[r2SCAN] Al₁₆Os₇Sc₆(110) surface [No. 225]: surface energy = 1.9 J/m²
[r2SCAN] potassium thioarsenate(001) surface [No. 62]: surface energy = 0.2 J/m²
[r2SCAN] MnY₂BaHPO₂F₂(112̄0) surface [No. 160]: surface energy = 0.7 J/m²
[r2SCAN] GaAsSe(101̄) surface [No. 6] (remark: may be polar): surface energy = 0.4 J/m²
[r2SCAN] Mn₁₂Ta₁₂C₅(010) surface [No. 44]: surface energy = 2.8 J/m²
[r2SCAN] GaAl2V3O12 [I-4], (116) surface: surface energy = 0.8 J/m²
[r2SCAN] Cr₂GeN(023) surface [No. 63]: surface energy = 1.2 J/m²
[r²SCAN+rVV10] Cs₈CrO₅N₉F(001) surface [No. 1], no spin (remark: perhaps lowered by a distortion): surface energy = 0.2 J/m²
[r2SCAN] cubic cadmium sulfide(100) surface [No. 216]: surface energy = 0.6 J/m²
[r2SCAN] FeMnN₂(111) surface [No. 122]: surface energy = 1.5 J/m²